formula; symmetry; system; method; remark; ΔE_sub [eV]
AgCu2GaS4; I-42m, tetragonal; S-site P, 1 in every 16 substituted; MACE-MPA-0 (machine-learned potential); -; 1.10
In8N3As5; Pmm2; Se substituting for As (site 1 of 3), 1 in 10; rev-vdW-DF2; doubtful: it includes the strain energy of another functional's geometry; -0.83